DFT results

| Formula | Symmetry | Case | Theory | Remark | Result |
|---|---|---|---|---|---|
| pristine Rh(111) | - | surface Rh atom (bonded to 9 Rh, and to Ru of the adsorbate; level with the adsorbate-free surface's top heavy atom; one of 3 alike) beside reacted RuCp2 (split into C5H5Ru (on Rh) and C5H5 (on Rh)), adsorbate coverage of 1.01 per nm² | RPBE ΔSCF on r²SCAN+rVV10 geometries | its lab check passed, but had no case like this; other products may be lower | Rh 3d5/2 binding energy (referenced to the Fermi level, calibrated to one measured line) 307.04 eV; Rh 3d5/2 binding energy shift relative to the substrate peak -0.18 eV |
| surface-fluorinated monoclinic HfO2(-111) (F coverage: 18.3 atoms/nm²) | - | top Hf atom (originally bonded to 6 F; already out on the surface, 6.3 Å from its lattice site) carrying 3 HCOO (the surface has 3 F fewer), with surface reconstruction, 1.31 nm² surface cell | r²SCAN+rVV10 | includes a rearrangement of the surface; the surface has many rebuilt forms, and lower ones may exist; the surface is metastable, as it has a lower form | Bader net atomic charge (NAC) of Hf 2.85 e; total ligand charge from Bader analysis -1.97 e; outward movement of the Hf atom -1.09 angstrom; shortest bond length between the Hf atom and the surface 2.13 angstrom; number of surface atoms still bonded to the Hf atom 3 |
| zinc-blende InP | F-43m | P on In's site next to Si on In's site, charge +2, spin 1/2, about Cs symmetry, nucleus: In with 4 P at 2.54 to 2.63 Å, 6.7 Å from the atom with the most spin | r²SCAN on HSE06 geometries | the isotropic part lacks core polarization; in a test radical the isotropic part was over 25% off the all-electron value | Fermi contact hyperfine parameter a of ¹¹⁵In 132 MHz; axial hyperfine parameter b for indium-115 (with A∥ = a + 2b) 12.6 MHz |
| beta-Si3N4 | P6_3/m, no. 176 | hydrogen-vacancy pair (H_i–V_Si), total magnetic moment 0 μB for q = +1 and 1 μB for q = 0, metastable configuration at q = 0 | DFT-r2SCAN | the same atoms are lower as another defect; the spin is unsure; such energies were too low in their lab check | Eem^vert (e⁻ capture, initial q = +1) 2.77 eV; Franck-Condon photoionization energy for hole release from charge +1 2.22 eV |